Crystal	Case	Method	Remark	N 1s binding energy shift relative to N bonded to 2 C and Zr in gas-phase TEMAZ [eV]
amorphous SiO2 with 4.1 Si-CH3 groups/nm²	N atom (in a molecule with no bond to the surface; bonded to 2 C and Zr; one of 4 alike) of intact adsorbed Zr(NEtMe)4, adsorbed at a surface density of 0.69 × 10¹⁴ per cm²	HSE06 ΔSCF on r2SCAN+rVV10 geometries	not checked against measurements; one small patch, and a learned potential made the glass	-0.86